DFT results

* negatively charged NV center with a back tin atom in cubic SiC at ¹³C and ²⁹Si abundances of 2.48% and 1.8%: r2SCAN broken-symmetry total energies E_singlet − E_triplet 0.16 eV